HSE06 on r2SCAN+rVV10 geometries predicts that monoclinic (P21/c) ZrO2 where Sc occupies 6.25% of the cation sites and F occupies 3.12% of the anion sites (0 GPa, Zr30Sc2O62F2 quasirandom supercell, single configuration) (remark: not checked against measurements) has a calculated band gap Eg (counting any defect levels) of 5.28 eV. r2SCAN+rVV10 predicts that a freestanding HfO2 membrane with (001) faces and 6 cation layers, derived from the tetragonal P42/nmc polymorph (Miller indices referred to a 3.6 × 3.6 × 5.2 Å cell, 2 NH3 adsorbed per 25 Å² surface cell on each side) (remark: not checked against measurements) has an energy of the parent bulk crystal relative to the bulk monoclinic (P21/c) phase of 127.8 meV per cation. B2GP-PLYP-D3(BJ)//ωB97X-D3(BJ) gives gaseous AsCl2(SH) (name: dichloro(sulfanyl)arsine) (remark: not checked against measurements) a vertical ionisation energy (VIE) of 10.00 eV, an IP_ad of 9.65 eV, an adiabatic electron affinity Eea of 1.84 eV and an anion vertical electron detachment energy (VEDE) of 3.33 eV. DFT-PBEsol predicts that boron-doped Hf0.5Zr0.5O2 in the polar Pca2_1 phase, B on 6.25% of cation sites with compensating V_O on 1.56% of O sites (fully relaxed (zero stress), one Hf15Zr15B2O63 SQS realization, single ferroelectric domain, Voigt axes 1 ∥ long lattice vector and 3 ∥ P counted from fluorite) (remark: not checked against measurements) has a piezoelectric tensor component e33 of -1.19 C m⁻², a piezoelectric tensor component e31 of -0.89 C m⁻², a piezoelectric tensor component e32 of -1.12 C m⁻², a piezoelectric tensor component e15 of -0.04 C m⁻² and a piezoelectric tensor component e24 of 0.65 C m⁻². optB88-vdW//rev-vdW-DF2 predicts that dissociation of adsorbed CH into adsorbed C and H atoms on the Al/Co-terminated CoAl(110) surface (remark: not checked against measurements) has a reaction energy for separately adsorbed reactants and products of 0.08 eV. RPBE//rev-vdW-DF2 gives the H2/Rh(111) adsorption system (remark: the same calculation in rev-vdW-DF2 missed its lab check on binding energies) a harmonic-oscillator adsorption free energy at 10 Pa, 200 °C of 0.68 eV, a harmonic-oscillator adsorption free energy at 10 Pa, 300 °C of 0.87 eV and a harmonic-oscillator adsorption free energy at 10 Pa, 400 °C of 1.05 eV. DFT-r2SCAN predicts that an O atom (bonded to 2 In and 1 Ga; 2.95 Å from the defect) at an O vacancy holding two H (charge +2; as one H on metal and a hydroxyl; the missing O was bonded to 3 In and 1 Zn; nearest metals Zn at 1.7 Å, In at 2.2 Å, In at 2.3 Å, In at 2.5 Å and Zn at 3.0 Å) in amorphous InGaZnO4 (remark: not checked against measurements; a learned potential made the glass; without the cell's charged background, about 0.2 eV higher per unit of positive charge; with the core hole its sign may differ) has an initial-state chemical shift of the O 1s binding energy from its mean in the defect-free film of 0.08 eV and an O 1s BE shift (initial state only, same atom, defective minus pristine) of 0.18 eV. ωB97M-V//ωB97X-D3(BJ) predicts that the gas-phase dissociation MoCp(CO)2 → Mo(CO)2 + Cp (remark: not checked against measurements; a ground state's spin is unsure) has an energy required to break the bond at T = 0 K of 4.48 eV. r2SCAN+rVV10 gives an O atom (in C6H15O3Si; bonded to C and Si; accepting an H bond from O) of reacted Si(OEt)4 (split into C6H15O3Si (on O) and C2H5O (on Si)) on dried amorphous SiO2 substrate with exposed, strained silicon sites and 1.4 × 10¹⁴ free OH groups per cm² (at a coverage of 0.69/nm²) (remark: one small patch, and a learned potential made the glass; the surface is metastable, as it has a lower form; other products may be lower) an internuclear distance of the oxygen-carbon bond of 1.44 Å, an internuclear distance of the oxygen-silicon bond of 1.62 Å, a hydrogen-bond distance to the H of the donor O–H group of 1.69 Å and a height z (z = 0 at the top heavy atom of the adsorbate-free surface) of 0.3 Å. DFT-r2SCAN predicts that model 2 of the a-SiO2/a-InGaZnO4 interface with a nearby oxygen vacancy (3.2 Å into the amorphous InGaZnO4 from interface 1, total charge +2, reaction: H in the O vacancy + H on a nearby anion → the vacancy + H2) (remark: one path at one site in one model; not checked against measurements) has an activation barrier in the forward direction of 1.99 eV. ωB97X-D3(BJ) gives the transition state of the gas-phase oxidative addition MoHCp(CO)2 + NH3 → MoH2(NH2)Cp(CO)2 (singlet reaction channel) a breaking N–H bond length of 1.64 Å, a N–H Mayer BO (bond being broken) of 0.28, an incipient Mo–N bond distance of 2.16 Å, a Mayer bond order (MBO) of the Mo–N bond being formed of 0.71, an incipient Mo–H bond distance of 1.71 Å and a Mayer bond order (MBO) of the Mo–H bond being formed of 0.56. DD-RSH-CAM gives a La substitutional on Cd in zincblende cadmium monosulfide (F-43m, no. 216) (remark: a further charge may be stable; this method missed its lab check) a most positive stable charge state of 1 e and a lowest thermodynamically stable charge state of 0.00 e.